Calculated properties

According to rev-vdW-DF2, SiI₂ adsorbate on PtSi(011) with Si termination, indexed with axes b < a < c (remark: this method missed its lab check on binding energies) has a harmonic Gibbs free energy of adsorption at 10 Pa and 200 °C of -0.95 eV, a harmonic Gibbs free energy of adsorption at 10 Pa and 300 °C of -0.68 eV and a harmonic Gibbs free energy of adsorption at 10 Pa and 400 °C of -0.41 eV.

According to RPBE-D3//r²SCAN+rVV10, Zr(NEtMe)4 adsorbed on bare Si(100), with buckled dimers (p(2×2)) (molecularly adsorbed at 0.42 per nm²) (remark: the same calculation in r2SCAN+rVV10 missed its lab check; partly dissociated, with a bond stretched by over 18%) has an E_slab+ads − E_slab − E_ads,free of -3.48 eV.

According to r²SCAN+rVV10, the reaction O-WF5* + H2O → O-WF4(OH)* + HF (co-reactant's ligand exchange; following O-H* + WF6 → O-WF5* + HF; the grafted W is bonded to one O of the surface) on α-cristobalite SiO₂(101) with 4.9 Q3 silanols (single Si-OH) per nm² (1.63 nm² surface cell) has a ZPE contribution to the surface reaction barrier E_a, referenced to the adsorbed reactant of -0.05 eV, a ΔE_ZPE of the TS with respect to the separated reactants of 0.06 eV, a zero-point energy correction to the adsorption energy before reaction of 0.11 eV and a ZPE correction to the reaction energy, separated reactants → separated products of -0.02 eV.

According to r²SCAN+rVV10, an unsupported w-GaN(0001) film (P6_3mc, 4 cation layers) (2×2 in-plane supercell, A = 35 Å², 3 OH⁻ added to the positive termination and an equal number of H⁺ to the negative one) (remark: not checked against measurements) has a ⟨d_M–N⟩ for μ_4-N at the positive polar surface of 1.97 Å, an average Bader charge of 4-fold coordinated N on the positive polar surface of -1.59 e, an average cation–NH bond length for 3-fold coordinated NH on the positive polar surface of 2.05 Å, an average Bader charge of NH coordinated to 3 cations on the positively polarized surface of -1.05 e, an average cation–NH₂ bond length for 2-fold coordinated NH₂ on the positive polar surface of 2.06 Å and an average Bader charge of NH₂ coordinated to 2 cations on the positively polarized surface of -0.54 e.

According to r²SCAN+rVV10, a single bromine atom adsorbed on the clean α-Al₂O₃(0001) surface (surface concentration 0.73E14 cm-2) has a net Bader charge of the adsorbate of -0.64 e, a vacuum-level change caused by the adsorbate of 0.40 eV and an absolute value of the Hirshfeld magnetic moment on the adsorbate of 0.23 μB.

According to RPBE on rescaled r²SCAN geometries, an added carbon atom in amorphous Ti₄₂Si₈N₅₀ (single cell, highest saddle point on the lowest-barrier percolation path, Ti neighbors at 1.99, 2.01 and 2.13 Å, no ZPE correction) (remark: not checked against measurements; for H in metallic glasses such barriers are mostly above the measured ones; a learned potential made the glass) has an activation energy of permeation (per atom, from diamond) of 2.70 eV and an E_a for diffusion of 3.71 eV.

At the RPBE + defect scattering theory level, Al on Si's site in RhSi [Pnma] (remark: not checked against measurements; only the initial slope, as a whole at.% may add far less) shows a Tr(Δρ_0)/(3c) (c → 0) of 25.7 μΩ cm per at.%.

At the r²SCAN with HSE06 band edges level, Sr substituting for Ga in ZnInGaO₄ [R3m] (under the most favourable growth conditions for the dopant, Δμ_Sr = -5.3 eV and Δμ_Ga = -3.76 eV relative to the elemental phases) (remark: not converged with the cell's size; not checked against measurements) shows a defect formation energy at the valence band maximum (q = +1) of 3.92 eV, a defect formation energy at the valence band maximum (q = -1) of 4.31 eV and a defect formation energy at mid-gap of 2.80 eV.